Simulation summary

IrF5(ads) → IrF4(ads) + F(ads) on the Ir(100) surface; harmonic transition-state theory on RPBE//rev-vdW-DF2; log10 of the forward rate constant in s⁻¹ at 200 °C 9.1; log10 of the forward rate constant in s⁻¹ at 300 °C 9.8; log10 of the forward rate constant in s⁻¹ at 400 °C 10.3; common logarithm of the rate constant of the back reaction in s⁻¹ per site, at 300 °C and unit coverages 7.0
the reaction CH3OH* → CH3* + OH* on Mo(110) precovered with 3.6 PF3 per nm², 1.12 nm² cell; harmonic transition-state theory on r2SCAN+rVV10//rev-vdW-DF2 (remark: the same calculation in rev-vdW-DF2 missed its lab check on clean surfaces' barriers); log10 of the forward rate constant in s⁻¹ at 200 °C 2.9; log10 of the forward rate constant in s⁻¹ at 300 °C 4.8; log10 of the forward rate constant in s⁻¹ at 400 °C 6.2; common logarithm of the rate constant of the back reaction in s⁻¹ per site, at 300 °C and unit coverages -13.1
reaction Ru(CH2CHCHCH2)(PhEt)* → Ru(cyclo[C(CHCH3)CHCHCHCHCH])(CH2CHCHCH2)* + H* on Ru(0001) precovered with 7.5 NH per nm², 1.59 nm² cell, PhEt: ethylbenzene; harmonic transition-state theory on optB88-vdW//rev-vdW-DF2 (remark: the same calculation in rev-vdW-DF2 missed its lab check on clean surfaces' barriers; an adsorbate's ring lies on the surface, and has nearly left its metal; the layer has a lower arrangement that the search missed; may be too fast, as any rise to the separated fragments isn't counted); log10 of the forward rate constant in s⁻¹ at 200 °C 6.8; log10 of the forward rate constant in s⁻¹ at 300 °C 7.8; log10 of the forward rate constant in s⁻¹ at 400 °C 8.5
reaction Rh(MeCp)(chd)* → Rh(MeCp)* + chd* on Rh(100), chd: 1,3-cyclohexadiene; harmonic transition-state theory on rev-vdW-DF2 (remark: this method missed its lab check on barriers; an adsorbed state has a lower form, perhaps behind a barrier; the path may rise further; only an estimate, as no saddle converged); log10 of the forward rate constant in s⁻¹ at 200 °C 7.3; log10 of the forward rate constant in s⁻¹ at 300 °C 8.2; log10 of the forward rate constant in s⁻¹ at 400 °C 8.8